Computed values

| Compound | Space group | System | Theory | Remark | Result |
|---|---|---|---|---|---|
| Bi$_{5}$Sb$_{7}$ | - | (010)-oriented film, ~13 Å thick ({11-20} of the parent hexagonal lattice) | BEEF-vdW | - | electron affinity 4.4 eV |
| PdPt$_{3}$Se$_{8}$ | R$\bar{3}$m | 2D sheet, 2L | optB86b-vdW | - | electron affinity 5.1 eV |
| HgZnSe2 | I-42d | - | N12-SX | - | computed band gap 0.9 eV |
| MnCoPd6 | P4/mmm | neutral Co vacancy, 32-atom cell, from the pure elements | HSE | doubtful: it includes the strain energy of another functional's geometry | formation energy 2.5 eV |